Simulation summary

According to SevenNet-0+D3(BJ) (machine-learned potential), monoclinic KSbCl4 (C2/m) (remark: without LO-TO splitting) has a top optical phonon of 252 cm⁻¹. According to SevenNet-l3i5 (machine-learned potential), rhombohedral PtNi2In4 (R-3m) (remark: without LO-TO splitting) has a top optical phonon of 179 cm⁻¹. According to MACE-MPA-0 (machine-learned potential), tetragonal Fe5Co2Sn (I4/mmm) (remark: doubtful: it relaxed to a cell whose proportions differ from the given one's by over 8%; without LO-TO splitting) has a top optical phonon of 233 cm⁻¹. At the SevenNet-l3i5 (machine-learned potential) level, rhombohedral SrAl2HfO6 (R32) (remark: without LO-TO splitting) shows a top optical phonon of 758 cm⁻¹. According to SevenNet-0 (machine-learned potential), monoclinic AuSi4P2 (C2/m) (remark: without LO-TO splitting) has a top optical phonon of 425 cm⁻¹. According to PET-MAD-S 1.6 (machine-learned potential), orthorhombic Ti2ZrTaW4Si4 (Amm2) (remark: without LO-TO splitting) has a top optical phonon of 446 cm⁻¹. According to GGA-PBEsol, tetragonal AuPbSeF (P4/nmm) (remark: without LO-TO splitting) has a top optical phonon of 235 cm⁻¹. According to MACE-MPA-0 (machine-learned potential), Mg3HfRh8 (P3m1) (remark: without LO-TO splitting) has a top optical phonon of 284 cm⁻¹. According to MACE-MPA-0+D3(BJ) (machine-learned potential), tetragonal As3Cl14Br (I4/m) (remark: without LO-TO splitting) has a top optical phonon of 413 cm⁻¹. At the MACE-MPA-0 (machine-learned potential) level, WMoCo (P3m1) (remark: without LO-TO splitting) shows a top optical phonon of 203 cm⁻¹. According to MACE-MPA-0 (machine-learned potential), hexagonal FeNi7 (P-6m2) (remark: without LO-TO splitting) has a top optical phonon of 282 cm⁻¹. According to vdW-DF3-opt2, tetragonal ScZrBi (P4/nmm) (remark: without LO-TO splitting) has a top optical phonon of 231 cm⁻¹. At the PET-OMAD-S (machine-learned potential) level, monoclinic Li2HgSnSSe3 (Cm) (remark: without LO-TO splitting) shows a top optical phonon of 385 cm⁻¹. According to GGA-PBEsol, Pt5CdSi (P4/mmm) (remark: without LO-TO splitting) has a top optical phonon of 374 cm⁻¹. According to GGA-PBEsol, Pb3Te4 (C2/m) (remark: without LO-TO splitting) has a top optical phonon of 146 cm⁻¹. According to SevenNet-0 (machine-learned potential), Y4CoCuS2 (Amm2) (remark: without LO-TO splitting) has a top optical phonon of 249 cm⁻¹. At the rVV10 level, triclinic C10H18Br2N4S2Sn (P-1) (remark: doubtful: the cell isn't fully relaxed; without LO-TO splitting) shows a top optical phonon of 3320 cm⁻¹. According to SevenNet-l3i5 (machine-learned potential), monoclinic NiAu6In2 (C2/m) (remark: without LO-TO splitting) has a top optical phonon of 140 cm⁻¹. According to SevenNet-0 (machine-learned potential), rhombohedral YSc2Ga2N5 (R3m) (remark: without LO-TO splitting) has a top optical phonon of 657 cm⁻¹. According to EAM (force field), monoclinic Co2PtPd8 (C2/m) (remark: without LO-TO splitting) has a top optical phonon of 223 cm⁻¹. At the SevenNet-0 (machine-learned potential) level, hexagonal Ni7Pb (P-6m2) (remark: without LO-TO splitting) shows a top optical phonon of 257 cm⁻¹. According to SevenNet-l3i5 (machine-learned potential), Na3ClBr2 (P-3m1) (remark: without LO-TO splitting) has a top optical phonon of 189 cm⁻¹. At the GGA-PBEsol level, rhombohedral Ni3Al3Si (R-3m) (remark: without LO-TO splitting) shows a top optical phonon of 423 cm⁻¹. At the GGA-PBEsol level, Sr4AuHg3 (Pmm2) (remark: doubtful: it relaxed to a cell whose proportions differ from the given one's by over 8%; without LO-TO splitting) shows a top optical phonon of 120 cm⁻¹. According to MACE-MPA-0 (machine-learned potential), triclinic BaLaZnNbO6 (P1) (remark: without LO-TO splitting) has a top optical phonon of 720 cm⁻¹. According to SevenNet-0 (machine-learned potential), trigonal CeAg3As2 (P-3m1) (remark: without LO-TO splitting) has a top optical phonon of 148 cm⁻¹. According to Stillinger-Weber (force field), trigonal Hg4SSe3 (P3m1) (remark: without LO-TO splitting) has a top optical phonon of 335 cm⁻¹. At the GGA-PBEsol level, monoclinic Sn3Si2GeN8 (Cm) (at 5 GPa) (remark: without LO-TO splitting) shows a top optical phonon of 889 cm⁻¹. At the GGA-PBEsol level, In4Ga2P3As3 (P-4m2) (remark: without LO-TO splitting) shows a top optical phonon of 331 cm⁻¹. At the SevenNet-0 (machine-learned potential) level, cubic Cs2NaYbI6 (Fm-3m) (remark: without LO-TO splitting) shows a top optical phonon of 114 cm⁻¹. According to PET-OMat-S (machine-learned potential), hexagonal Sc3BiN2 (P63/mmc) (remark: without LO-TO splitting) has a top optical phonon of 471 cm⁻¹. According to MACE-MPA-0 (machine-learned potential), tetragonal TaGeNi12Ga2 (I4/mmm) (remark: without LO-TO splitting) has a top optical phonon of 258 cm⁻¹.